First-principles data

With EAM (force field), we obtain for Au2Cu13 [P-1] a bulk modulus K of 181 GPa.
Calculations on the (010) surface of Sr2Ag2Ga [C2/c] (12.1 Å film) with HSE06 (remark: doubtful: it includes the strain energy of another functional's geometry) yield a surface energy γ of 0.64 J/m2.
Calculations on Pt2AgB [R3m] with r2SCAN yield an atomic volume of 14.4 Å^3/atom.
Calculations on aluminium arsenate (AlAsO4) [Cmmm] with r2SCAN+rVV10 yield an effective mass of electrons of 0.33 m0.